First-principles data

With transition-state theory on r2SCAN+rVV10, we obtain for the reaction MoOCl4 → MoOCl2* + Cl* + Cl* (in which further bonds part too, opening one of the surface's Si-O bonds) on amorphous SiO2 dried to 1.4 free OH per nm², with strained Si atoms exposed (lateral cell area 1.45 nm², under 10 Pa of gas) (remark: this method missed its lab check on sticking probabilities; a lower path may exist; one patch of a glass that a learned potential made; other bonds change too; the slab has a lower form; with estimated vibrations) a log₁₀ of the net reaction rate per surface site (s⁻¹) at 150 °C, side reactions ignored of 4.2, a log₁₀ of the net reaction rate per surface site (s⁻¹) at 250 °C, side reactions ignored of 4.2, a log₁₀ of the net reaction rate per surface site (s⁻¹) at 350 °C, side reactions ignored of 4.1 and a log₁₀ of the net reaction rate per surface site (s⁻¹) at 450 °C, side reactions ignored of 3.9.